DFT results

Task: estimate the DFT (r2SCAN) result for an H atom (neighbours Zn at 1.69 Å (which has 4 O), Zn at 1.71 Å (3 O); nearest O at 2.50 and 2.57 Å) at interstitial H (charge -1; as H on metal; nearest metals Zn at 1.7 Å, Zn at 1.7 Å, Zn at 2.8 Å, Zn at 3.1 Å and Ga at 3.2 Å) in Ga-Zn-O in the amorphous phase (Ga:Zn at. ratio 1:1) (remark: such values missed their lab check, which had only other elements; a learned potential made the glass; usually not the lowest form at this charge).
Answer: quadrupole coupling C_Q of ²H 0.042 MHz and field-gradient asymmetry η 0.84

Q: What does HSE06 on r²SCAN geometries give for an H atom (neighbours Zn at 1.80 Å (which has 3 O), Zn at 1.81 Å (3 O), Zn at 1.89 Å (3 O); nearest O at 2.76 and 2.81 Å) at an O vacancy holding two H (charge +2; as one H on metal and a hydroxyl; the missing O was bonded to 4 Zn; nearest metals Zn at 1.7 Å, Zn at 2.0 Å, Zn at 2.2 Å, Zn at 2.6 Å and In at 3.1 Å) in In-Zn-O in the amorphous phase (In:Zn at. ratio 1:5) (remark: such values missed their lab check, which had only other elements; a learned potential made the glass; includes a lasting rearrangement of the glass)?
A: The quadrupole coupling C_Q of ²H is -0.033 MHz and the field-gradient asymmetry η is 0.29.

Q: What does DFT (r2SCAN) give for an H atom (of a hydroxyl; nearest O at 0.970 and 2.35 Å; its O has Ga at 2.01 Å (which has 4 O), Ga at 2.01 Å (3 O)) at interstitial H (charge -1; as a hydroxyl; nearest metals Ga at 2.4 Å, Ga at 2.5 Å, Ga at 2.6 Å, Ga at 3.1 Å and Ga at 3.2 Å) in amorphous Ga-Zn oxide (Ga:Zn = 5:1) (remark: such values missed their lab check, which had only other elements; a learned potential made the glass; metals trap two of the electrons; includes a lasting rearrangement of the glass)?
A: The quadrupole coupling C_Q of ²H is 0.289 MHz and the field-gradient asymmetry η is 0.04.

Task: estimate the HSE06 on r²SCAN geometries result for an H atom (of a hydroxyl; nearest O at 0.988 and 1.63 Å; its O has Zn at 1.85 Å (which has 4 O), Zn at 1.95 Å (3 O)) at interstitial H (charge -1; as a hydroxyl; nearest metals Zn at 2.3 Å, Ga at 2.4 Å, Ga at 2.5 Å, Zn at 2.6 Å and Ga at 3.3 Å) in Ga-Zn-O in the amorphous phase (Ga:Zn at. ratio 2:1) (remark: such values missed their lab check, which had only other elements; a learned potential made the glass; it may ionize in a larger cell; metals trap two of the electrons).
Answer: quadrupole coupling C_Q of ²H 0.215 MHz and field-gradient asymmetry η 0.06